First-principles data

We ran ωB97X-D3(BJ) on gas-phase ligand exchange between Rh(CH$_{2}$CHCH$_{2}$)$_{3}$ and GeH$_{4}$ to form RhH(CH$_{2}$CHCH$_{2}$)$_{2}$ and GeH$_{3}$CH$_{2}$CHCH$_{2}$ and found that its activation entropy at 298 K and 1 bar (from separated reactants, singlet path) is -151.8 J/(mol K) and its zero-point contribution to the activation enthalpy (from separated reactants, singlet path) is 8.0 kJ/mol.

When the gas-phase abstraction by NH$_{2}$ from Ni(tmeda)Cl$_{2}$, giving Ni(CH$_{3}$N(CH$_{3}$)CH$_{2}$CHN(CH$_{3}$)CH$_{3}$)Cl$_{2}$ and NH$_{3}$ (tmeda: tetramethylethylenediamine) is calculated with ωB97X-D3(BJ) (remark: spin-contaminated), the activation entropy at 298 K and 1 bar (from separated reactants, doublet path) is -154.4 J/(mol K) and the zero-point contribution to the activation enthalpy (from separated reactants, doublet path) is 2.5 kJ/mol.